Rb2AsP2 [Fmmm, orthorhombic], Se atom occupying an As lattice site (Se_{As}), site fraction 1/6 | r²SCAN | length of lattice vector a 9.273 Å | lattice parameter b 9.801 Å | unit cell dimension c 14.71 Å | average nearest-neighbor distance at the 2-coordinate dopant site 2.386 Å | per-atom volume change ΔV/V0 0.219 %